Computed values

Compound; Space group; Method; Remark; Pugh's ductility index (B/G); Longitudinal speed of sound [km s⁻¹]; Transverse sound velocity [km s⁻¹]; Debye-averaged speed of sound [km s⁻¹]; Debye temperature T_D [K]; Minimum lattice thermal conductivity [W m-1 K-1]
tetragonal SrRh2Si2; I4/mmm; DFT (r2SCAN); metallic, and in good metals electrons carry most of the heat; 1.29; 5.38; 3.33; 3.67; 417; 0.98
orthorhombic La4CBiSb; Cmcm; r2SCAN+rVV10; metallic, and in good metals electrons carry most of the heat; 2.50; 3.57; 1.82; 2.04; 194; 0.41
rhombohedral MoTeS; R3m; r2SCAN+rVV10; -; 1.53; 3.81; 2.25; 2.50; 268; 0.60
triclinic C26H30Co2N16O6; P-1; r2SCAN+rVV10; -; 2.62; 4.03; 2.03; 2.27; 319; 1.0